amorphous InGaZnO4 bearing 6.9 OH groups per square nanometer, surface Zn atom (bonded to 3 O, and to O of the adsorbate; 1.0 Å below the adsorbate-free surface's top heavy atom) beside reacted CO2 (turned into CHO3 (with OH from the slab, on In and Zn)), adsorption density 0.86 nm⁻²; HSE06 ΔSCF on r2SCAN+rVV10 geometries (remark: its lab check passed, but had no case like this; one small patch, and a learned potential made the glass; the surface is metastable, as it has a lower form; other products may be lower); Zn 2p3/2 binding energy shift relative to the substrate peak 0.95 eV
hydroxylated (0001) surface of wurtzite ZnO with 5.6 bridging OH groups per nm², surface Zn atom (bonded to 4 O; 1.3 Å below the adsorbate-free surface's top heavy atom; one of 3 alike) beside the adsorbed product of the step O-ZnEt* + O3 → O-Zn(CH2CH2-OOOH)* (earlier: ZnEt2 binds at O-H and loses Et as C2H6), adsorption density 0.92 nm⁻²; PBEsol ΔSCF on r2SCAN+rVV10 geometries (remark: its lab check passed, but had no case like this; the slab has an unscreened polarization field; the slab's own field lowers the top's lines by roughly 0.2 eV against the substrate's; the product may have lower forms); Zn 2p3/2 binding energy shift relative to the substrate peak 0.26 eV